Calculated properties

- ScHfAg4 [P4/mmm]: PET-OMAD-S (machine-learned potential) volume 18.0 Å³ per atom
- Sc8CdAg3 [C2/m]: DFT-r2SCAN volume 22.3 Å³ per atom
- CsAuS [No. 63]: PET-OMAD-S (machine-learned potential) volume 32.4 Å³ per atom
- In₄La₂PtLi [No. 6]: DFT-PBEsol volume 23.4 Å³ per atom
- Ge₃C₂ [No. 44]: SevenNet-l3i5 (machine-learned potential) volume 14.0 Å³ per atom
- Pt₈CuAg₃Ga₄ [No. 71]: DFT-PBEsol volume 14.7 Å³ per atom
- YRhGe [Pnma]: DFT-r2SCAN volume 18.7 Å³ per atom
- Mo₂P₃ [No. 12]: DFT-PBEsol volume 14.9 Å³ per atom